DFT results

SevenNet-l3i5 (machine-learned potential) gives Pt5SnSb (P4/mmm) an elastic stiffness c44 of 38.84 GPa, a ν (Hill average) of 0.403, a polycrystalline P-wave velocity of 3.723 km s⁻¹, a shear sound speed (polycrystalline) of 1.500 km s⁻¹ and a θD from the mean sound velocity of 192.4 K.
SevenNet-l3i5 (machine-learned potential) gives ScPdSb2 (P4/nmm) an elastic stiffness c44 of 11.91 GPa, a highest phonon frequency at q = 0 for the cell used in the calculation of 162.4 cm⁻¹, a ν (Hill average) of 0.401, a polycrystalline P-wave velocity of 3.420 km s⁻¹, a shear sound speed (polycrystalline) of 1.388 km s⁻¹ and a θD from the mean sound velocity of 166.7 K.
PET-OMat-S (machine-learned potential) predicts that YLuCu2Si2 (P-6m2) has an elastic stiffness c44 of 67.25 GPa, a ν (Hill average) of 0.234, a polycrystalline P-wave velocity of 5.083 km s⁻¹, a shear sound speed (polycrystalline) of 2.993 km s⁻¹ and a θD from the mean sound velocity of 376.8 K.
PET-MAD-S 1.6 (machine-learned potential) predicts that B2PSb (I-42d) (on the lattice of B2PAs) has an elastic stiffness c44 of 177.4 GPa, a ν (Hill average) of 0.257, a polycrystalline P-wave velocity of 8.516 km s⁻¹, a shear sound speed (polycrystalline) of 4.870 km s⁻¹ and a θD from the mean sound velocity of 692.1 K.